compound; symmetry; method; result
intermetallic Sc2Zn3In3; P-6m2; r²SCAN; "imaginary dielectric function ε_2 (interband only) at 0.5 eV 63; imaginary dielectric function ε_2 (interband only) at 0.75 eV 43; imaginary dielectric function ε_2 (interband only) at 1 eV 31; imaginary dielectric function ε_2 (interband only) at 1.25 eV 34; imaginary dielectric function ε_2 (interband only) at 1.5 eV 33; imaginary dielectric function ε_2 (interband only) at 2 eV 22"
strontium aluminum antimonide Sr6AlSb2; P-62m; r2SCAN+rVV10; "Sr 4d projected DOS at the Fermi level (states/eV per Sr atom) 0.34; Al 3p projected DOS at the Fermi level (states/eV per Al atom) 0.094; Sb 5s projected DOS at the Fermi level (states/eV per Sb atom) 0.002; Sb 5p projected DOS at the Fermi level (states/eV per Sb atom) 0.056"
ScCo2B2C; I4/mmm; r²SCAN; volume 10 Å³/atom
lanthanum aluminum phosphide La2AlP3; C2/c; r²SCAN; "shortest Al–P bond length 2.29 Å; shortest La–P bond length 2.91 Å"
intermetallic Cr2CoIr9; P4/mmm; r²SCAN; "occupation n_3d per Cr atom 5.0; chromium 3d band centre (filled states only, Fermi level at zero) -2.51 eV; occupation n_3d per Co atom 7.7; cobalt 3d band centre (filled states only, Fermi level at zero) -2.61 eV; occupation n_5d per Ir atom 7.9; iridium 5d band centre (filled states only, Fermi level at zero) -3.71 eV"
AuAsSe; Pca21; HSE06; "calculated direct band gap 1.03 eV; calculated band-gap energy (incl. SOC) 0.72 eV; calculated lowest direct energy gap with spin–orbit effects 0.96 eV"
NaPdPS4; I4/mcm; r²SCAN; CBM effective mass 0.56 m_0
Sc3O2Se2; C2/m; r²SCAN; "Sc 3d projected DOS at the Fermi level (states/eV per Sc atom) 0.98; O 2p projected DOS at the Fermi level (states/eV per O atom) 0.075; Se 4p projected DOS at the Fermi level (states/eV per Se atom) 0.084"